Computed values

Calculations on GdVO4 (P3121) with HSE06 yield a computed bandgap energy of 4.93 eV.
With r2SCAN+U, we obtain for Fe₆O₇ (R3, #146) a computed bandgap energy of 0.96 eV.
With r²SCAN, we obtain for PdTlF₃ (Pm3̄m, #221) a computed bandgap energy of 1.75 eV.
With r²SCAN, we obtain for K2Cu2ZnO4 (I4/mmm) a computed bandgap energy of 0.00 eV.
With HSE06, we obtain for MgSrGe₂O₆ (C2/c, #15) a computed bandgap energy of 5.23 eV.
Calculations on MgTeO₃·6H₂O (R3, #146) with DD-r2SCANH with spin-orbit coupling yield a computed bandgap energy of 7.78 eV.
Calculations on Zr2Mn3Sn (R-3m) with PBE yield a computed bandgap energy of 0.00 eV.
Calculations on Tl₂Se (Cmc2₁, #36) with r2SCAN+rVV10 yield a computed bandgap energy of 0.24 eV.
Calculations on Na2UTcO6 (P21/c) with r²SCAN yield a computed bandgap energy of 0.70 eV.
With r²SCAN, we obtain for CaMn4Fe3O12 (Im-3) a computed bandgap energy of 0.00 eV.
Calculations on TlHg2ScF6 (Pmmm) with HSE06 yield a computed bandgap energy of 2.80 eV.
As measured, AlAgGeSe4 (phase not stated) has an optical gap of 2.02 eV (298 K). Calculations on AlAgGeSe₄ (I4̄, #82) with HSEsol yield a computed bandgap energy of 2.44 eV.
As measured, CdF2 (Fm-3m) has a band gap of 8.0 eV (cubic fluorite). Calculations on cubic CdF₂ with r²SCAN yield a computed bandgap energy of 3.79 eV.
With r2SCAN+U, we obtain for MoK₂Br₆ (I4/m, #87) a computed bandgap energy of 1.15 eV.
With HSE06, we obtain for VCsSe₂ (P1̄, #2) a computed bandgap energy of 1.75 eV.
With HSE06, we obtain for MgNaN (P2₁3, #198) a computed bandgap energy of 1.27 eV.